Compound, Functional, Computed band gap E_g [eV]
pyrochlore Mn2In2O7, HSE06, 2.64